Simulation summary

Compound & Symmetry & Case & Functional & Remark & Result \\
\hline
(0001) surface of β-Si$_3$N$_4$ terminated by NH$_2$ (6.0 nm⁻²) and NH (6.0 nm⁻²) & - & etch step (*N)2(*NH)SiF + HF(g) + H2O(g) → (*N)2SiF2···*NH2 + H2O(g) (HF adding across the Si-N back bond (to *NH), with H2O as the proton's relay; biaxially strained by -4%), 1.38 nm² surface cell & rev-vdW-DF2//r²SCAN+rVV10 & not checked against measurements & total binding energy of the two coadsorbed reactants relative to the free molecules and surface (negative if bound) -1.34 eV \\
aluminium nitride (AlN) & - & (Ga$_{Al}$ + V$_{N}$) complex, charge -2, spin 1/2, about Cs symmetry, nucleus: Ga with 3 N at 2.03 to 2.06 Å, part of the defect, 2.75 Å from the atom with the most spin & r²SCAN on HSE06 geometries & - & ⁶⁹Ga nuclear quadrupole coupling eQV_zz/h -31.7 MHz; Voronoi atomic spin population ρ 0.053 electrons \\
hydroxylated (-111)-oriented monoclinic HfO$_2$ surface with 2.3 × 10¹⁴ terminal and 2.3 × 10¹⁴ bridging OH per cm² & - & band of the rock of CH3 bonded to Al and Hf (mixed with the rock of CH3 bonded to Al; 2 modes per cell) at the reacting site after the step O-H* + AlMe3 → O-AlMe2* + CH4, cell area 1.3 nm² & DFT-PBEsol & not checked against measurements; the product may have lower forms & IR intensity per cell with the field normal to the surface 14 km/mol \\
hexagonal La$_2$O$_3$(0001) hydroxylated to 10.0 OH groups/nm² & - & F atom (in F5W; bonded to W, and to 2 La of the surface) of the adsorbed product of the step O-H* + WF6 → O-WF5* + HF, areal coverage of 0.83 per square nanometer & r²SCAN+rVV10 & one of several forms of this termination; the surface is metastable, as it has a lower form; the product may have lower forms & d_F-W 2.13 Å; shortest F–La bond length to the surface 2.42 Å; length of the longest bond from fluorine to surface lanthanum 2.85 Å; height z (z = 0 at the top heavy atom of the adsorbate-free surface) 0.0 Å \\
adsorbed Al(N(CH$_3$)$_2$)2Cp on the aluminum-terminated (10-11) face of Ni$_2$Al$_3$ & - & - & optB88-vdW//rev-vdW-DF2 & the same calculation in rev-vdW-DF2 missed its lab check; an adsorbate's ring lies on the surface, and has nearly left its metal & formation energy relative to gas-phase Al(N(CH$_3$)$_2$)2Cp -3.42 eV; formation energy ΔE$_f$ with respect to solid aluminum and gaseous CH$_4$, NH$_3$ and H$_2$ 5.50 eV \\
tantalum diboride (TaB$_2$) & P6/mmm & oxygen trapped by the tantalum vacancy, O coordinated by 2 B & DFT (r2SCAN) & the real crystal is probably full of vacancies, unlike this ideal one & nearest O–B separation 1.44 Å; O distance to the closest unrelaxed B site (occupied sites only) 1.36 Å; separation between the oxygen atom and the closest vacant tantalum lattice site 1.4 Å \\
amorphous Ga-Zn mixed oxide with a molar Ga-to-Zn ratio of 1:1 & - & Zn atom (bonded to 4 O; 2.23 Å from the defect) at interstitial H (charge -1; as a hydroxyl; nearest metals Zn at 2.2 Å, Ga at 2.5 Å, Zn at 2.5 Å, Zn at 2.7 Å and Ga at 3.0 Å) & DFT (r2SCAN) & not checked against measurements; a learned potential made the glass; metals trap two of the electrons; without the cell's charged background, about 0.2 eV higher per unit of positive charge; with the core hole its sign may differ & initial-state Zn 1s core-level binding energy shift relative to the Zn average in the defect-free film 0.03 eV; Zn 1s binding energy shift without final-state effects, relative to the same atom in the absence of the defect -0.39 eV \\
amorphous Ga-Zn mixed oxide with a molar Ga-to-Zn ratio of 5:1 & - & Zn atom (bonded to 4 O; 3.19 Å from the defect) at interstitial H (charge -1; as H on metal; nearest metals Ga at 1.5 Å, Zn at 2.1 Å, Ga at 2.5 Å, Ga at 2.8 Å and Ga at 2.9 Å) & DFT (r2SCAN) & such values missed their lab check; a learned potential made the glass; usually not the lowest form at this charge & C_Q (e²qQ/h) of ⁶⁷Zn 9.8 MHz; asymmetry parameter of the nuclear quadrupole interaction 0.28 \\
HfZrO4 & Pc & Si on Hf's site next to Si on Hf's site, polar orthorhombic phase, Hf and Zr in alternate (001) planes, charge +1, spin 1/2, about C1 symmetry, nucleus: Zr with 7 O at 2.09 to 2.29 Å, 3.7 Å from the atom with the most spin & r²SCAN on HSE06 geometries & a lower, rearranged state exists; the isotropic part is numerically unsure by about 3 MHz; the isotropic part lacks core polarization; in a test radical the isotropic part was over 25% off the all-electron value & isotropic hyperfine parameter a for zirconium-91 2.93 MHz \\
HfN & Fm-3m & Ga migration by the vacancy mechanism, on N's site, paired with a vacancy of N, rich limits set by the pure elements or spontaneous vacancies, ignoring other compounds & optB86b-vdW on r²SCAN geometries & the same calculation in r2SCAN missed its lab check; diffusion in real samples may be far faster & diffusion activation energy at the equilibrium vacancy concentration under Hf-rich conditions 3.23 eV; diffusion activation energy at the equilibrium vacancy concentration under N-rich conditions 4.89 eV \\
h-boron nitride & - & (Be$_{B}$ + Be$_{B}$) complex, at the measured lattice, charge -1, spin 1/2, about C2 symmetry, nucleus: B with 3 N at 1.41 to 1.47 Å, 2.86 Å from the atom with the most spin, mean of 2 alike & DD-PBE0 on HSE06 geometries & - & ¹¹B Fermi contact term A$_{iso}$ -2.93 MHz; axial part b of the boron-11 hyperfine tensor (where A∥ = a + 2b) 0.58 MHz; ¹¹B quadrupolar coupling constant C$_Q$ 3.76 MHz; Voronoi atomic spin population ρ 0.004 electrons \\
aluminium antimonide (AlSb) & - & Cd$_{Al}$, each chemical potential set to the energy per atom of the pure element & hybrid DFT (HSE06) & not converged with the cell's size; not checked against measurements & charge-state 0 formation energy (E$_F$ at the VB maximum) 1.15 eV \\
monoclinic ZrO$_2$(-111) surface, hydroxylated to 2.3 terminal OH nm⁻² and 2.3 bridging OH nm⁻², with 2.3 H$_2$O nm⁻² & - & reaction O-H* + Zr(NMe2)4 → O-Zr(NMe2)3* + HNMe2 (first ligand exchange), 1.33 nm² surface cell & HSE06-D3(BJ)//r²SCAN+rVV10 & not checked against measurements; other bonds change too & adsorption energy before reaction (negative if bound) -1.68 eV; energy of reaction between isolated reactants and isolated products -2.13 eV; reaction energy excluding product desorption (separated reactants to adsorbed products) -1.85 eV \\
amorphous In-Zn oxide (In:Zn = 1:2) & - & In atom (bonded to 5 O; to 4 O without the defect; 2.99 Å from the defect) at an O vacancy (charge 0; the missing O was bonded to 1 In and 3 Zn; nearest metals Zn at 1.7 Å, Zn at 1.8 Å, In at 2.2 Å, Zn at 2.7 Å and In at 3.0 Å) & DFT (r2SCAN) & such values missed their lab check, which had only other elements; a learned potential made the glass; it may ionize in a larger cell; includes a lasting rearrangement of the glass & QCC C_Q for In-115 -286 MHz; asymmetry parameter of the nuclear quadrupole interaction 0.49 \\
hydrogen interstitial near the heterointerface of an amorphous La$_2$O$_3$ film on amorphous SiO$_2$ & - & layer: amorphous La$_2$O$_3$, distance from interface 1: 3.1 Å, bonded atoms: 1 La + 1 O (charge +1), 3 La (charge -1) & TASK & one site in one model; shallow levels aren't counted & energetically favored charge state with the Fermi level at the top of the valence band of amorphous La$_2$O$_3$ 1 e; stable defect charge for the Fermi level at the bottom of the conduction band of amorphous La$_2$O$_3$ -1 e \\
gaseous Cu(acac)(NMe3)⁺ & - & doublet, cation of: (acetylacetonato)(trimethylamine)copper & ωB97X-D3(BJ) & - & shortest center-to-ligand Cu-O distance 1.812 Å; maximum Cu–O distance (central atom to ligand) 1.877 Å; distance between the copper and nitrogen atoms 1.954 Å; N-Cu-O bond angle (min.) 99 °; widest N–Cu–O angle 162 °; θ(O–Cu–O) 99 ° \\
Sb2Te3 & - & recoiling Sb atom, tetradymite structure, bonded to 6 Te, 140-atom cell at 0 K, at r2SCAN+rVV10's lattice, kicked along [-1 0.39 0.61 0.14], 19° from pointing at a bonded neighbour, on a line that passes 1.0 Å from the Te atom 2.8 Å ahead, one trajectory after a recoil of 20.6 eV & r²SCAN molecular dynamics & - & potential energy increase ΔU with respect to the ideal lattice after 6.94 fs 0.45 eV; potential energy increase ΔU with respect to the ideal lattice after 10.94 fs 1.37 eV; potential energy increase ΔU with respect to the ideal lattice after 15.07 fs 3.21 eV; potential energy increase ΔU with respect to the ideal lattice after 24.51 fs 8.98 eV; potential energy increase ΔU with respect to the ideal lattice after 34.26 fs 5.86 eV; potential energy increase ΔU with respect to the ideal lattice after 52.62 fs 3.13 eV \\
PCl$_3$ precursor or reactant on an unpassivated cubic TaN (100) surface, distorted & - & coverage 0.65 per nm², reacted: split into P (on N and Ta) and 3 × Cl (on Ta), 3 P-Cl bonds opened & vdW-DF2 & the same calculation in r2SCAN+rVV10 missed its lab check; the clean slab has a lower form in this method; may include a relaxation of the slab itself; the thin slab distorts; the surface is metastable, as it has a lower form & ΔE$_{ads}$, reactive, from the gas phase (exothermic < 0) -6.44 eV \\
pyridine adsorbed on fluorinated wurtzite ZnO(0001), with 5.6 bridging F per nm² & - & not dissociated, surface concentration 0.92E14 cm-2 & rev-vdW-DF2//r²SCAN+rVV10 & not checked against measurements; the slab has an unscreened polarization field; a bond of the surface opens & adsorption energy (negative if bound) -1.36 eV \\
aqueous cleavage of the Si-Si bond of SiH(OSiH3)(SiH3)-SiH3 (a cluster model of silicon's native oxide) by F⁻ with NH4⁺ & - & 3 additional explicit water molecules, 1 M preassociated etchant, direct pathway without an adduct, not the lowest pathway found & LC-ωPBE-D3(BJ)/SMD//B3LYP-D4 & this method missed its lab check & Gibbs energy of activation at 25 °C taken as the largest increase from the reactants or any preceding minimum 92.5 kJ/mol \\
amorphous SiO2 with 2.1 OSiMe3 and 2.1 OH per nm² & - & C atom (in C3H6O; bonded to O and 2 C, and to C of the surface) of reacted acetone (turned into C4H9O (with CH3 from the slab, on Si)), coverage 0.69 per nm² & r²SCAN on r²SCAN+rVV10 geometries & one small patch, and a learned potential made the glass; the surface is metastable, as it has a lower form; other products may be lower & C Bader charge (ground state) 0.57 e; Bader charge on C in the core-hole state, including the charge of the hole -0.54 e; change in adsorbate Bader electron population from the ground state to the core-hole state (overestimates electron transfer) 0.64 \\
polar orthorhombic (Pca21) Hf$_{0.5}$Zr$_{0.5}$O$_2$ with Sr on 3.12% of the cation sites and compensating vacancies on 1.56% of the O sites & - & Zr$_{16}$Hf$_{15}$SrO$_{63}$ SQS (one configuration), (111) film strained biaxially by -1%, collective polarization reversal with role reversal of polar and spacer layers & HSE06 on r²SCAN+rVV10 geometries & not checked against measurements & energy barrier for polarization reversal 50.4 meV per formula unit \\
H/Ge(111) at a coverage of one H on every top-layer Ge atom & - & etch step (*Ge)GeF3 + HF(g) + H2O(g) → *GeH + GeF4(g) + H2O(g) (HF breaking the last Ge-Ge back bond, with H2O as the proton's relay; once the site has reacted with 2 HF), 1.25 nm² surface cell & HSE06-D3(BJ)//r²SCAN+rVV10 & its k-points omit Γ, so the gap may be too wide & theoretical E$_g$ of the thin slab before reaction, surface states included 1.85 eV; highest occupied orbital energy of the initial slab on the absolute vacuum scale -5.63 eV; slab LUMO energy vs. vacuum before the reaction step -3.78 eV \\
aqueous Si(CH$_3$)$_3$-NHSiH$_3$ + H$_3$PO$_4$ + H$_3$O⁺ reaction (Si–N cleavage, SiCN cluster model) & - & 3 more waters included explicitly, 1 mol dm⁻³ etchant with its components already associated, proceeds directly with no adduct & r²SCAN-D4/SMD//B3LYP-D4 & this method missed its lab check; ωB97M-V's Si-N barriers are far below those from measured etch rates & Gibbs energy of activation at 25 °C taken as the largest increase from the reactants or any preceding minimum 29.6 kJ/mol; log10 of the pseudo-first-order Eyring rate constant per bond in s⁻¹ at 25 °C and 1 mol/L preassociated etchant 7.6 \\